First-principles data

## Pt3S2Se8Ta2 (space group C2/m), two-dimensional crystal, 2 layers
r2SCAN+D3(BJ) results
DOS within ~0.2 eV of EF: 0.239 states/eV per atom

## HfScZr6 (space group Amm2), neutral interstitial Sc, 32-atom cell
HSE results
DOS within ~0.4 eV of EF: 0.712 states/eV per atom